{"compound": "tetragonal CoNiSi₄", "space_group": "P4/mmm, no. 123", "method": "LDA", "density of states within about 0.2 eV of the Fermi level [states/eV per atom]": 0.206}
{"compound": "TaMoSe₄", "system": "sheet, uniaxially strained in-plane by +2%, normal to a shortest lattice vector, remaining dimensions unchanged", "method": "LDA", "density of states within about 0.2 eV of the Fermi level [states/eV per atom]": 0.603, "energy relative to the unstrained cell [meV/atom]": 3.617, "uniaxial stress, positive in tension [N/m]": 1.988}
{"compound": "Cd3GaN", "space_group": "Pm-3m", "system": "on the lattice of Zn3GaN", "method": "PBEsol", "density of states within about 0.2 eV of the Fermi level [states/eV per atom]": 0.409}
{"compound": "MnP-type WP", "space_group": "Pnma", "system": "-1% uniaxial strain along [100]", "method": "r²SCAN", "density of states within about 0.2 eV of the Fermi level [states/eV per atom]": 0.375}
{"compound": "Li3Ag", "space_group": "I4/mmm", "method": "PBE", "density of states within about 0.2 eV of the Fermi level [states/eV per atom]": 0.363, "shear modulus (Hill average) [GPa]": 10.31, "Young's modulus (Hill average) [GPa]": 27.31, "elastic constant C11 [GPa]": 35.46, "elastic constant C12 [GPa]": 17.66, "elastic constant C13 [GPa]": 24.59}
{"compound": "rutile niobium dioxide", "system": "P = 3 GPa", "method": "r2SCAN+rVV10", "density of states within about 0.2 eV of the Fermi level [states/eV per atom]": 0.446}
{"compound": "monoclinic Fe₂PtNi", "space_group": "P2/m, no. 10", "system": "-1.5% uniaxial deformation along [010]", "method": "PBEsol", "density of states within about 0.2 eV of the Fermi level [states/eV per atom]": 0.869, "spin polarisation near the Fermi level [%]": -54.16, "largest spin moment on one atom [μB]": 2.799}
{"compound": "tetragonal Ca₂AuInO₄", "space_group": "P4/mmm, no. 123", "method": "LDA", "density of states within about 0.2 eV of the Fermi level [states/eV per atom]": 0.147}